Crystal, Space group, Theory, Result
Al5Sr4, "P63/mmc, #194", r²SCAN, mean Sr Bader volume 23.9 Å3; mean Al Bader volume 32.6 Å3
Cu2Ca3O4Br2, "I4/mmm, #139", r²SCAN+U+rVV10, Bader partial charge averaged over Ca sites 1.57 e; Bader partial charge averaged over Cu sites 1.05 e; Bader partial charge averaged over O sites -1.31 e; Bader partial charge averaged over Br sites -0.78 e
Mn6Cu4Sr8O15S4, "C2/m, #12", r²SCAN, electron occupation of the 3d subshell per copper atom 9.8; band center ε_3d − EF of occupied Cu states -2.38 eV; electron occupation of the 3d subshell per manganese atom 5.0; band center ε_3d − EF of occupied Mn states -3.84 eV; electron occupation of the 2p subshell per oxygen atom 5.2; band center ε_2p − EF of occupied O states -4.23 eV
Ga3AgSc2, "P3m1, #156", r²SCAN, shear modulus μ 55.9 GPa; Young modulus 139 GPa; Poisson's ratio 0.24; density 6.13 g/cm3; B 87.4 GPa; universal anisotropic index 0.21
Al4Ga3MgSr2, "P-4m2, #115", r²SCAN, reflectance at 450 nm 62 %; reflectance at 550 nm 59 %; reflectance at 633 nm 58 %; reflectance at 650 nm 58 %
Ba5Sn2Sb, I4/mcm, r²SCAN, main component Vzz of the EFG tensor at Sn 20.2 ×10²¹ V/m²; Sn-site field-gradient asymmetry parameter 0.19; main component Vzz of the EFG tensor at Sb 4.54 ×10²¹ V/m²; Sb-site field-gradient asymmetry parameter 0.00; absolute value of eQV_zz/h at the antimony nucleus 59.6 MHz; highest ν_NQR(Sb) 17.9 MHz
C8H6Br4, "P-1, #2", r²SCAN+rVV10, E_form -0.01 eV/atom
Zr2AsS2, "R-3m, #166", r²SCAN+rVV10, E_form -1.57 eV/atom
ZnCaAs2, "P4/nmm, #129", r²SCAN, volume 20.9 Å³/atom
Ce3LiK3S8, "R-3m, #166", r²SCAN+rVV10, effective mass of holes in the a–b plane 2.0 m_0; hole effective mass along [001] 4.6 m_0
La2YAuTe5, Cmc21, r²SCAN+rVV10, effective mass of electrons along the crystallographic a axis 0.32 m_0; electron effective mass along c 0.56 m_0; electron effective mass along [010] 0.75 m_0
BaMgRu2O8, P-3, HSE, theoretical direct gap Eg^dir 2.62 eV
PbTl3Br5, "P41, #76", HSE, theoretical direct gap Eg^dir 3.50 eV; theoretical SOC-corrected band gap 2.91 eV; theoretical minimum direct band gap with spin-orbit coupling 2.91 eV
SnInBiCl6, "P-31c, #163", r²SCAN+rVV10, Bi–Cl nearest-neighbor distance 2.73 angstrom; Sn–Cl nearest-neighbor distance 2.85 angstrom; In–Cl nearest-neighbor distance 3.12 angstrom
Zn5AuCu2, "Fmmm, #69", r²SCAN, main component Vzz of the EFG tensor at Cu 1.18 ×10²¹ V/m²; Cu-site field-gradient asymmetry parameter 0.88; absolute value of eQV_zz/h at the copper nucleus 6.26 MHz; highest ν_NQR(Cu) 3.51 MHz
LaAgLi2Br6, "R3, #146", r²SCAN+rVV10 shifted to the HSE06 gap, optical absorption edge at 1 μm⁻¹ (direct transitions only) 4.80 eV; theoretical absorption onset relative to the band gap 0.24 eV; optical absorption edge at 10 μm⁻¹ (direct transitions only) 4.93 eV; direct absorption coefficient at 589 nm 0.00 per μm; ideal solar cell efficiency for a 0.5 μm thick absorber with direct absorption only 0.0 %
PbLiClF2, "Cmcm, #63", r²SCAN shifted to the HSE06 gap, static index of refraction (electronic only) 1.83; ion-clamped dielectric constant 3.34; real refractive index (589 nm) 1.87; long-wavelength Δn 0.080; birefringence at a wavelength of 589 nm 0.092; Abbe value 29
Ga6In8Mg, "R-3, #148", r²SCAN, "ħω_p 5.65 eV; Fermi-surface rms average of vF 8.58 ×10⁵ m/s; ρ0 × λ 14.2 ×10⁻¹⁶ Ω m²; ħω_p,min 5.64 eV; maximum plasma frequency 5.68 eV; resistivity–mean free path product along the best axis 13.6 ×10⁻¹⁶ Ω m²"
Co5HfSc2B2, "P4/mbm, #127", r²SCAN, electron occupation of the 3d subshell per scandium atom 1.9; band center ε_3d − EF of occupied Sc states -2.40 eV; electron occupation of the 5d subshell per hafnium atom 3.2; band center ε_5d − EF of occupied Hf states -2.59 eV; electron occupation of the 3d subshell per cobalt atom 7.9; band center ε_3d − EF of occupied Co states -2.20 eV
cubic Mn3B7O13Br, -, r²SCAN+U, maximum local spin magnetic moment μ_spin within a sphere 4.21 Bohr magnetons; mean spin splitting ⟨ΔEs⟩ of the filled bands (topmost 1 eV) 0.002 eV; average spin splitting in the lowest 1 eV of unoccupied states 0.001 eV; energy of the lowest competing magnetic order relative to the lowest altermagnetic order 2.6 meV per magnetic atom
Al5Pt3Ce, "Pnma, #62", r²SCAN, density of states at the Fermi level with spin-orbit coupling 0.44 per eV per atom
Sn4Cu4Er3, "Immm, #71", r²SCAN, mean Er Bader volume 16.9 Å3; mean Cu Bader volume 16.1 Å3; mean Sn Bader volume 26.5 Å3
SnCrRh2, "P4/mmm, #123", r²SCAN, magnetic moment 0.00 μ_B/atom
InMoSc2C, "P4/mmm, #123", r²SCAN, interband part of Im ε(ω) at a photon energy of 0.5 eV 28; interband part of Im ε(ω) at a photon energy of 0.75 eV 35; interband part of Im ε(ω) at a photon energy of 1 eV 22; interband part of Im ε(ω) at a photon energy of 1.25 eV 18; interband part of Im ε(ω) at a photon energy of 1.5 eV 23; interband part of Im ε(ω) at a photon energy of 2 eV 18